Task: estimate the r2SCAN+rVV10 shifted to the HSE06 gap result for Pb3As2Te2S4 (R-3m).
Answer: refractive index at 589 nm (E ⊥ c) 6.08 and c-axis refractive index at 589 nm 5.61

Q: What does r2SCAN shifted to the HSE06 gap + SOC give for Na3PaI2Cl6 (C2/m)?
A: The n (E ∥ b, λ = 589 nm) is 1.93, the principal refractive index at 589 nm (axis inclined 30° to c) is 1.94 and the n(589 nm) at 32° from the a axis is 2.10.

Q: What does r2SCAN+rVV10 shifted to the HSE06 gap give for BiCdInS4 (Imma)?
A: The index of refraction for a-polarized light (589 nm) is 3.02, the n (E ∥ b, λ = 589 nm) is 2.98 and the c-axis refractive index at 589 nm is 3.01.

Task: estimate the r2SCAN shifted to the HSE06 gap result for Li2CdSiO4 (Pnma).
Answer: index of refraction for a-polarized light (589 nm) 1.71, n (E ∥ b, λ = 589 nm) 1.73 and c-axis refractive index at 589 nm 1.73

Q: What does r2SCAN shifted to the HSE06 gap give for ordered Ba0.5Sr0.5O (R-3m)?
A: The refractive index at 589 nm (E ⊥ c) is 1.92 and the c-axis refractive index at 589 nm is 1.93.

Task: estimate the r2SCAN+rVV10 shifted to the HSE06 gap result for CaYAgTeSe2 (Cmcm).
Answer: index of refraction for a-polarized light (589 nm) 2.94, n (E ∥ b, λ = 589 nm) 2.99 and c-axis refractive index at 589 nm 2.98

Task: estimate the r2SCAN+U+rVV10 shifted to the HSE06 gap result for VF3·2H2O (P21/c).
Answer: n(589 nm) at 30° from the a axis 1.49, n (E ∥ b, λ = 589 nm) 1.53 and principal refractive index at 589 nm (axis inclined 12° to c) 1.54

Task: estimate the r2SCAN shifted to the HSE06 gap result for ilmenite-type ZnSnO3.
Answer: refractive index at 589 nm (E ⊥ c) 2.02 and c-axis refractive index at 589 nm 1.98

Task: estimate the r2SCAN shifted to the HSE06 gap result for PrTm3S6 (P21/m).
Answer: n(589 nm) at 10° from the a axis 2.64, n (E ∥ b, λ = 589 nm) 2.67 and principal refractive index at 589 nm (axis inclined 29° to c) 2.68

Task: estimate the r2SCAN shifted to the HSE06 gap result for BaSi2O2N2 (Cmc21).
Answer: index of refraction for a-polarized light (589 nm) 1.87, n (E ∥ b, λ = 589 nm) 1.87 and c-axis refractive index at 589 nm 1.90

Q: What does r2SCAN shifted to the HSE06 gap give for Mg2OsH4 (Cmcm)?
A: The index of refraction for a-polarized light (589 nm) is 2.36, the n (E ∥ b, λ = 589 nm) is 2.54 and the c-axis refractive index at 589 nm is 2.63.

Q: What does r2SCAN+rVV10 shifted to the HSE06 gap give for Er6NiI10 (P-1)?
A: The principal refractive index at 589 nm (axis inclined 49° to c) is 1.88, the refractive index at 589 nm for light polarized in a second direction, also 49° from c is 1.92 and the n(589 nm) at 39° from the a axis is 2.13.

Q: What does r2SCAN+U shifted to the HSE06 gap give for CsLuNiO3 (Cmcm)?
A: The index of refraction for a-polarized light (589 nm) is 1.93, the n (E ∥ b, λ = 589 nm) is 1.85 and the c-axis refractive index at 589 nm is 1.96.

Q: What does r2SCAN shifted to the HSE06 gap give for Cs2TlTaO4 (Imm2)?
A: The index of refraction for a-polarized light (589 nm) is 1.88, the n (E ∥ b, λ = 589 nm) is 1.87 and the c-axis refractive index at 589 nm is 1.87.

Task: estimate the r2SCAN+rVV10 shifted to the HSE06 gap result for MnSb2Se4 (C2/m).
Answer: principal refractive index at 589 nm (axis inclined 5° to c) 4.30, refractive index at 589 nm nearly normal to the bc plane 4.75 and n (E ∥ b, λ = 589 nm) 5.16

Q: What does r2SCAN+rVV10 shifted to the HSE06 gap give for Tl3ScNp2Te6 (C2/m)?
A: The n (E ∥ b, λ = 589 nm) is 3.19, the n(589 nm) at 28° from the a axis is 3.56 and the principal refractive index at 589 nm (axis inclined 11° to c) is 3.66.

Q: What does r2SCAN+rVV10 shifted to the HSE06 gap give for PuHCl6 (C2/c)?
A: The principal refractive index at 589 nm (axis inclined 17° to c) is 1.93, the n (E ∥ b, λ = 589 nm) is 2.26 and the n(589 nm) at 12° from the a axis is 2.31.

Q: What does r2SCAN shifted to the HSE06 gap give for BaCaCoN2 (C2/m)?
A: The n (E ∥ b, λ = 589 nm) is 2.99, the principal refractive index at 589 nm (axis inclined 13° to c) is 3.35 and the n(589 nm) at 53° from the a axis is 3.93.

Task: estimate the r2SCAN+U shifted to the HSE06 gap result for Tl3MoF6 (R-3m).
Answer: refractive index at 589 nm (E ⊥ c) 2.04 and c-axis refractive index at 589 nm 2.03

Task: estimate the r2SCAN+rVV10 shifted to the HSE06 gap result for CsRbSiSe3 (C2/m).
Answer: n (E ∥ b, λ = 589 nm) 2.01, n(589 nm) at 14° from the a axis 2.13 and principal refractive index at 589 nm (axis inclined 46° to c) 2.16

Task: estimate the r2SCAN+U shifted to the HSE06 gap result for AgCr(SO4)2 (C2/m).
Answer: n(589 nm) at 35° from the a axis 1.77, refractive index n for 589 nm light polarised nearly perpendicular to (010) 1.77 and principal refractive index at 589 nm (axis inclined 34° to c) 1.81

Q: What does r2SCAN shifted to the HSE06 gap + SOC give for PbBAsO5 (P31)?
A: The refractive index at 589 nm (E ⊥ c) is 1.95 and the c-axis refractive index at 589 nm is 1.99.

Q: What does r2SCAN+rVV10 shifted to the HSE06 gap give for NaAgPuSe3 (Cmcm)?
A: The index of refraction for a-polarized light (589 nm) is 2.83, the n (E ∥ b, λ = 589 nm) is 2.86 and the c-axis refractive index at 589 nm is 2.75.

Q: What does r2SCAN shifted to the HSE06 gap give for AgScPaS4 (Imma)?
A: The index of refraction for a-polarized light (589 nm) is 2.31, the n (E ∥ b, λ = 589 nm) is 2.56 and the c-axis refractive index at 589 nm is 2.60.